reaction LuCl2(g) + e⁻ → LuCl(g) + Cl⁻(g)
functional: B2GP-PLYP-D3(BJ)//ωB97X-D3(BJ)
remark: not checked against measurements
thermochemical threshold energy at 0 K: 0.86 eV